First-principles data

At the r2SCAN+D4 level, ThNF in R-3m shows a lowest zone-centre optical mode frequency of 100 1/cm, a top of the phonon spectrum at Γ with the LO–TO correction applied of 631 1/cm and a minimum eigenvalue of the static dielectric tensor of 15.65.
At the r2SCAN+rVV10 level, SrAc2Te2Se in Immm shows a mass per unit volume of 6.94 g/cc, an energy relative to competing phases of 49 meV/atom, a cohesive energy per atom of 4.83 eV/atom and a total density of states (TDOS) at EF of 0.43 per eV per atom.
According to DD-RSH-CAM with spin-orbit coupling, Al2In2Si3O10 in Fdd2 has an offset of the lowest direct gap above the band gap calculated with DD-RSH-CAM of 0.12 eV.
According to optB86b-vdW, NbTa3C2S4 in P3m1 has a mass per unit volume of 8.21 g/cc, an energy relative to competing phases of 1 meV/atom and a total density of states (TDOS) at EF of 0.28 per eV per atom.
At the DFT-r2SCAN level, LiAg3 in P63/mmc shows an E_form of -0.1 eV/atom.
At the DFT-r2SCAN level, Gd2NpO6 in Immm shows an E_form of -3.5 eV/atom.
According to phonons at Γ and the response to a field (r2SCAN+rVV10), MgSb2I2 in R-3m (temperature: 300, bands: hse06, carriers: holes, doping: 19) has a static dielectric constant εs (AMSET input) of 8.7 and a polar phonon effective energy ħω_eff of 23 meV.
According to DFT-PBE, Hf2TaN4 in Cmmm (wavelength: 633, thickness: 10) has a b* (yellowness/blueness) of -7, a C* value in CIELAB colour space of 11, an integrated solar absorptance A_sol of an optically flat surface of 57 %, a daylight transmission through a film of thickness 10 nm of 56 % and a spectral bandwidth of optical hyperbolicity of 0.20 eV.
At the DFT-r2SCAN level, TlNaK in Cmcm shows a V/N of 36 Å³ per atom.
At the a learned potential, quasi-harmonic to first order, on a structure that the potential relaxed and DFT didn't level, layered LiCrO2 in R-3m shows a mean linear thermal expansivity at 300 K calculated with a machine-learned force field (MLFF) of 12.7 ×10⁻⁶ K⁻¹, a mean Grüneisen constant at 300 K using a machine-learned force field of 1.43, a (∂P/∂T)_V at 300 K from a machine-learned interatomic potential of 5.00 MPa/K, an axial thermal expansivity along a at T = 300 K using a machine-learned force field of 9.2 ×10⁻⁶ K⁻¹, an αb (300 K, MLIP) of 9.2 ×10⁻⁶ K⁻¹ and a thermal expansion coefficient along the c axis at 300 K from a machine-learned potential of 19.7 ×10⁻⁶ K⁻¹.
At the DFT-HSE06 level, GeSi in P63mc shows an E_form of 0.0 eV/atom.
At the rev-vdW-DF2 level, Cu2SrO3 in Cmmm shows a FM stabilisation energy against the most favourable competing order of -9 meV per magnetic atom.
At the r2SCAN+rVV10 level, Ba4Te3 in I-43d shows a V/N of 40 Å³ per atom.
According to DFT-r2SCAN, NiP3 in Im-3 has a mass per unit volume of 4.25 g/cc, an energy relative to competing phases of -6 meV/atom, a cohesive energy per atom of 4.04 eV/atom and a total density of states (TDOS) at EF of 0.48 per eV per atom. As measured, it has a density of 4.16 g/cm³ (pycnometry).
According to DFT-r2SCAN, InPbSe2 in R-3m has a mass per unit volume of 7.35 g/cc, an energy relative to competing phases of 112 meV/atom, a cohesive energy per atom of 3.13 eV/atom and a total density of states (TDOS) at EF of 0.53 per eV per atom.
According to r2SCAN+rVV10, PtBaS2 in P4/mbm has a V/N of 23 Å³ per atom.
At the DFT-PBEsol level, Pb2Pd2Ba in P4/nmm shows an E_form of -0.5 eV/atom.
According to r2SCAN+rVV10, SiOSe in Cmc21 has a low-frequency dielectric constant of 6.
At the r2SCAN+rVV10 level, Sc2Ba3H2O5 in I4/mmm shows an E_form of -2.7 eV/atom.
At the DFT-r2SCAN level, wollastonite (CaSiO3) in P-1 shows a mass per unit volume of 2.91 g/cc, an energy relative to competing phases of -28 meV/atom and a cohesive energy per atom of 6.33 eV/atom. Experimentally, CaSiO3 (P-1) has a density of 2.905 g/cm³ (wollastonite, triclinic).
At the DFT-r2SCAN level, MgBF5 in Cmc21 shows an electronic part of the relative permittivity (εel) of 1.69.
At the DFT-HSE06 level, PbLi3I5 in Cm shows a calculated energy gap of 2.7 eV.
At the G₀W₀@r2SCAN, before the exciton level, MgRbH3 in Pm-3m shows a calculated G0W0 band gap without excitonic effects of 4.80 eV.
According to DFT-HSE06, Bi2Ge2S5 in P-3m1 has a calculated energy gap of 1.0 eV.